| Crystal | System | Functional | Remark | Result |
|---|---|---|---|---|
| H/GaN(0001) | reaction B(C2H5)3(g) + H* → B(C2H5)2* + C2H6(g) (exchange with a surface group; the molecule's C atom bonds to the surface group's H atom, and the rest of the molecule stays on the surface) at a surface Ga atom, 0.75 ML H coverage, 1.05 nm² surface cell | RPBE//r²SCAN+rVV10 | not checked against measurements; a lower path may exist | activation barrier (from the adsorbed state) 1.81 eV; transition-state energy (relative to the separated reactants) 2.27 eV; reverse barrier (from the adsorbed products) 1.24 eV; overall barrier (largest rise from any state to a later one, desorption included) 2.27 eV |
| a-CaMgSi2O6 | reaction Mg-O + NH3 → Mg-NH2 + H-O of one molecule with one Mg-O bond, typical site, 1.96 Å Mg–O bond between the attacked Mg (bonded to 4 O) and the leaving O (bonded to 1 Si, 1 Mg and 1 Ca, at 104° and 127° to the bond) | r²SCAN+rVV10 | barely checked against measurements; a learned potential made the glass; other bonds change too; probably about 0.2 eV too low, to judge by coupled cluster on molecules; the search is unsure in glasses with a metal; includes the molecule's move from another atom, where it may react more easily; the attacked bond doesn't fully break | activation barrier (from the molecule's lowest state beside the bond) 1.68 eV |
| LaF3(0001) surface | ligand transfer F* + MoO2Cl2 → Cl* + MoO2FCl, which hands Cl to a top La atom (originally bonded to 9 F), 1.33 nm² surface cell | RPBE//r²SCAN+rVV10 | r2SCAN+rVV10 missed its lab check on barriers; a higher saddle may lie on the way; a lower path may exist | activation barrier (from the adsorbed state) 0.27 eV; transition-state energy (relative to the separated reactants) 0.35 eV |
| slab of Si(110) whose top-layer atoms are each capped with one H | etch step (*Si)(*SiH)2Si• + Cl2(g) → (*Si)(*SiH)2SiCl + Cl(g) (the dangling bond taking Cl from Cl2), 1.25 nm² surface cell | r²SCAN+rVV10 | this method missed its lab check on barriers; no saddle was found; semilocal DFT tends to lower or remove radicals' barriers; the barrier from the intact adsorbed state is unknown | activation barrier (from the start of the path) 0.00 eV |
| bare HfO2(-111) slab of the monoclinic polymorph | reaction ZrCp(NMe2)3 → Zr(C5H5)(NMe2)2* + NMe2* (dissociative adsorption), 1.31 nm² surface cell | r²SCAN+rVV10 | this method missed its lab check on barriers; a more strongly bound state lies off this path | activation barrier (from the adsorbed state) 0.84 eV; overall barrier (largest rise from any state to a later one) 0.84 eV |
| low-cristobalite SiO2(101) carrying 4.9 single (Q³) SiOH groups per 100 Å² | reaction In-O-H* + SiMe3(NMe2) → In-O-SiMe3* + HNMe2 (next cycle's ligand exchange; following O-H* + InMe3 → O-InMe2* + CH4 and then O-InMe2* + H2O → O-InMe(OH)* + CH4 and then O-InMe(OH)* + H2O → O-In(OH)2* + CH4; the grafted In is bonded to one O and one OH of the surface), 1.63 nm² supercell | rev-vdW-DF2//r²SCAN+rVV10 | r2SCAN+rVV10 missed its lab check on barriers; a higher saddle may lie on the way; a lower path may exist; the saddle covers only a later part of the step; the starting surface has a lower form | activation barrier (from the adsorbed state) 0.65 eV; transition-state energy (relative to the separated reactants) -0.21 eV; overall barrier (largest rise from any state to a later one, desorption included) 0.87 eV |
| otherwise clean germanium (001)-(2×1) surface | reaction GeCl3* → GeCl2* + Cl* (decomposition of an adsorbed fragment; the group's Cl moves to a surface Ge atom that is two bonds from its site, and its Ge atom bonds to a surface Ge atom that is bonded to its site) at neighbouring atoms of two dimers in one row (Ge-GeCl3 and Ge-Cl), 2.56 nm² surface cell | RPBE//r²SCAN+rVV10 | r2SCAN+rVV10 missed its lab check on barriers; other bonds change too; the forward barrier counts from a state in which a bond has already changed; the surface rearranged as it relaxed | activation barrier (from the start of the path) 1.18 eV; reverse barrier 0.30 eV |
| fluorinated (111) facet of bixbyite Y2O3 carrying 3.1 F per square nanometre | ligand transfer F* + SiHCl(CH3)2 → Cl* + SiHF(CH3)2, which hands Cl to a top Y atom (originally bonded to 3 O and 3 F), 1.94 nm² surface cell | ωB97M-V//r²SCAN+rVV10 | r2SCAN+rVV10 missed its lab check on barriers; the reagent may bind far more strongly at the surface's O | activation barrier (from the adsorbed state) 1.07 eV; overall barrier (largest rise from any state to a later one, desorption included) 1.07 eV |
| clean MgO(100) slab | ligand transfer O* + COF2 → O-COF* + F*, which hands F to a top Mg atom (originally bonded to 5 O), 1.41 nm² surface cell | r²SCAN+rVV10 | not checked against measurements; a lower path may exist; the saddle may be that of another motion | activation barrier (from the adsorbed state) 0.72 eV; transition-state energy (relative to the separated reactants) -0.80 eV; reverse barrier 0.01 eV |
| clean In2O3(111) surface of the bixbyite phase | ligand transfer O* + MoF6 → O-MoF5* + F*, which hands F to a top In atom (originally bonded to 5 O), 1.78 nm² surface cell | RPBE//r²SCAN+rVV10 | not checked against measurements; a higher saddle may lie on the way; the ligand ends on another atom | activation barrier (from the adsorbed state) -0.06 eV; transition-state energy (relative to the separated reactants) -0.18 eV; reverse barrier 0.51 eV; overall barrier (largest rise from any state to a later one) 0.00 eV |
| otherwise clean GaSb(110) surface | reaction C2H5* + H* → C2H6(g) (recombinative desorption) at two top atoms that face each other across a trough (Ga-C2H5 and Sb-H), 1.58 nm² surface cell | r²SCAN+rVV10 | this method missed its lab check on barriers | activation barrier 0.98 eV; reverse barrier (from the adsorbed products) 1.94 eV |
| a-SnO2 | reaction Sn-O + CH3OH → Sn-OCH3 + H-O of one molecule with one Sn-O bond, one site chosen for a low-lying TS, d(Sn–O) = 1.92 Å, ∠Sn–O–Sn = 140°, 6 O on the attacked Sn, 2 Sn on the leaving O | r²SCAN+rVV10 | barely checked against measurements; a learned potential made the glass; other bonds change too; probably about 0.2 eV too low, to judge by coupled cluster on molecules; the search is unsure in glasses with a metal; includes the molecule's move from another atom, where it may react more easily; the attacked bond doesn't fully break | activation barrier (from the molecule's lowest state beside the bond) 0.64 eV |